Simulation summary

* amorphous Si3N4 bearing 4.3 NH2 and 4.3 NH nm⁻² compared with amorphous SiO2 bearing 4.1 OH nm⁻², initial uptake of HfCl4 with no inhibitor, precursor supplied at 10 Pa: transition-state theory on HSE06-D3(BJ)//r2SCAN+rVV10 (no better than guessing on published processes) (remark: r2SCAN+rVV10 missed its lab check on sticking probabilities; first steps on ideal surfaces, not a film's selectivity; one patch of a glass that a learned potential made; the slab has a lower form; this approach missed its lab check on selectivity; uptake on Si3N4 may be too high) log10 of the Si3N4/SiO2 uptake rate ratio at 150 °C 0.0, log10 of the Si3N4/SiO2 uptake rate ratio at 250 °C 0.0, log10 of the Si3N4/SiO2 uptake rate ratio at 350 °C 0.0